When CaMgYWO$_{6}$ [Cm, no. 8] is calculated with DFT-r2SCAN, the mean distance from the Y site to its 6 nearest neighbours is 2.244 Å.

When the yttrium hafnium oxide Y$_{2}$Hf$_{2}$O$_{7}$ [C2/m, no. 12] is calculated with DFT-HSE06, the mean distance from the Y site to its 6 nearest neighbours is 2.285 Å.

When Sc2InYN4 [Cm] is calculated with DFT-r2SCAN, the mean distance from the Y site to its 6 nearest neighbours is 2.364 Å.

We ran DFT-r2SCAN on the scandium indium yttrium nitride Sc$_{2}$In$_{3}$YN$_{6}$ [C2/m, no. 12] and found that its mean distance from the Y site to its 6 nearest neighbours is 2.362 Å.

When the yttrium aluminum gallium nitride Y$_{2}$AlGaN$_{4}$ [C2/m, no. 12] is calculated with DFT-r2SCAN, the mean distance from the Y site to its 6 nearest neighbours is 2.356 Å.